Simulation summary

K2NaPuO5 [Immm] / DFT-r2SCAN / average electron effective mass 4.70 m_e
NaMgCl3 [R-3] / DFT-r2SCAN / average electron effective mass 0.40 m_e